{"compound": "La2Zn3Al6", "space_group": "P-62m", "system": "(10-10) surface, 13.4 Å film", "method": "DFT (r2SCAN)", "mean distance to the nearest neighbour [Å]": 2.674, "distance between the film's outermost nuclei [Å]": 11.89, "shortest distance between two atoms [Å]": 2.522}